Computed values

DFT-r2SCAN gives triclinic HgZnCd$_{2}$Mg$_{2}$Te$_{6}$ [No. 1] (C2 order with 75% unlike pairs) a total energy with respect to the C2 configuration with 50% unlike-atom pairs of 0.883 meV atom⁻¹. DFT-PBE gives monoclinic Ga$_{2}$Cu$_{2}$S$_{3}$Se [No. 5] (C2 order with 42% unlike pairs) (remark: doubtful: it includes the strain energy of another functional's geometry) a total energy with respect to the C2 configuration with 50% unlike-atom pairs of 3.333 meV atom⁻¹.